## SnWS3Se [Imm2, no. 44], (110) slab, 10.2 Å slab
HSE06 results
DOS within ~0.2 eV of EF: 0.180 states/eV per atom

## V2Pd3 [I4/mmm]
HSE06 results
DOS within ~0.2 eV of EF: 0.659 states/eV per atom

## Sc3Sb2Te, (010) film, about 12 Å thick ({110} on the underlying cubic axes), with As for the outermost Sb
PBEsol results
DOS within ~0.2 eV of EF: 0.756 states/eV per atom

## Au6Cu5 [Immm], (001) surface, 17.8 Å film
BEEF-vdW results
DOS within ~0.2 eV of EF: 0.286 states/eV per atom

## CaCo2Sn2 [I4/mmm], (100) surface, 8.3 Å film
vdW-DF-cx+SOC results
DOS within ~0.2 eV of EF: 0.959 states/eV per atom
largest local spin magnetic moment μ_spin: 1.390 Bohr magnetons
max. abs. orbital moment on a single atom: 0.117 Bohr magnetons

## CuHf3 [P4/mmm, no. 123]
WC results
DOS within ~0.2 eV of EF: 0.860 states/eV per atom
mean magnitude of the group velocity on the Fermi surface: 2.671 10⁵ m/s

## Ag2RhBr6 [P-31m], sheet, 2 layers
LDA results
DOS within ~0.2 eV of EF: 1.013 states/eV per atom

## PdNb3 [Cmmm, no. 65], (010) slab, 4.4 Å slab
HSE12s results
DOS within ~0.2 eV of EF: 0.658 states/eV per atom

## NbYSi [P4/nmm, no. 129], (001) slab, 15.4 Å slab
r2SCAN+SOC results
DOS within ~0.2 eV of EF: 0.809 states/eV per atom

## Mo3V, (010)-oriented slab, thickness ≈ 9 Å, indexed as {110} in the underlying cubic cell, Ti substituted for the outermost V
HSE06 results
remark: doubtful
DOS within ~0.2 eV of EF: 0.669 states/eV per atom

## In3Se4 [C2/m, no. 12]
PBEsol results
DOS within ~0.2 eV of EF: 0.213 states/eV per atom

## Pb2Lu [I4/mmm, no. 139]
r2SCAN+SOC results
DOS within ~0.2 eV of EF: 0.828 states/eV per atom
mean magnitude of the group velocity on the Fermi surface: 5.962 10⁵ m/s

## Ir2Rh [Immm], (001) surface, 12.1 Å film
optB86b-vdW results
DOS within ~0.2 eV of EF: 1.415 states/eV per atom

## CuRh6Mg5 [Immm, no. 71], (001) slab, 19.4 Å slab
WC results
DOS within ~0.2 eV of EF: 1.005 states/eV per atom

## Al4Ni2NbTa [Cm, no. 8], (010) slab, 5.6 Å slab
HSE06 results
DOS within ~0.2 eV of EF: 0.518 states/eV per atom

## TaNb3Ru4 [P4/mmm], (110) surface, 10.7 Å film
HSE12s results
DOS within ~0.2 eV of EF: 0.711 states/eV per atom

## AuIr2La3Mg3 [P-62m, no. 189], (10-10) slab, 6.5 Å slab
r2SCAN results
DOS within ~0.2 eV of EF: 0.630 states/eV per atom

## Sn2AuPtSr [P4/nmm, no. 129], (100) slab, 9.4 Å slab
PBEsol results
remark: doubtful
DOS within ~0.2 eV of EF: 0.516 states/eV per atom

## Y2PdGa [Fm-3m]
PBEsol results
DOS within ~0.2 eV of EF: 0.670 states/eV per atom
mean magnitude of the group velocity on the Fermi surface: 4.404 10⁵ m/s
G_VRH: 25.70 GPa
modulus of elasticity (Hill average): 70.12 GPa
c11: 105.9 GPa
c12: 76.26 GPa

## Ti3Ir2Pt, (101) film, about 11 Å thick ({301} on the underlying tetragonal axes)
r2SCAN results
DOS within ~0.2 eV of EF: 0.789 states/eV per atom

## Sc2As [P4/nmm], (001) surface, 14.8 Å film
r2SCAN+D3(BJ)-ATM results
DOS within ~0.2 eV of EF: 0.890 states/eV per atom

## TaHf2Ge2 [P4/mbm, no. 127], (101) slab, 9.8 Å slab
optB86b-vdW results
DOS within ~0.2 eV of EF: 0.598 states/eV per atom

## ZnZr4Hf [P4/mmm, no. 123], (110) slab, 6.6 Å slab
optB88-vdW results
DOS within ~0.2 eV of EF: 1.395 states/eV per atom

## Sc3Pd2Cu [P-3m1], (10-10) surface, 11.9 Å film
r2SCAN results
DOS within ~0.2 eV of EF: 0.704 states/eV per atom

## CoNbB2 [Pnma, no. 62], (010) slab, 6.3 Å slab
LDA results
DOS within ~0.2 eV of EF: 0.633 states/eV per atom

## NiCoRu2Ge4 [Cm, no. 8], (010) slab, 5.6 Å slab
r2SCAN results
DOS within ~0.2 eV of EF: 0.573 states/eV per atom

## Cu3Pd [I4/mmm, no. 139]
PBEsol results
DOS within ~0.2 eV of EF: 0.336 states/eV per atom
mean magnitude of the group velocity on the Fermi surface: 7.784 10⁵ m/s

## In2AgAu6, (100)-oriented slab, t ≈ 9 Å, outermost In atoms replaced with Cd
HSEsol results
remark: doubtful
DOS within ~0.2 eV of EF: 0.278 states/eV per atom

## Ta2Ti4C5 [C2/m, no. 12], (110) slab, 13.3 Å slab
v2-sregTM results
DOS within ~0.2 eV of EF: 0.446 states/eV per atom

## YRhAl4Ge2 [R-3m], (11-20) surface, 6.1 Å film
HSEsol results
DOS within ~0.2 eV of EF: 0.299 states/eV per atom

## Ra2LuMoO6 [Fm-3m], (110) surface, 8.9 Å film
PBEsol results
DOS within ~0.2 eV of EF: 0.493 states/eV per atom

## SnNi3 [I4/mmm, no. 139]
r2SCAN+rVV10 results
DOS within ~0.2 eV of EF: 0.604 states/eV per atom
mean magnitude of the group velocity on the Fermi surface: 4.176 10⁵ m/s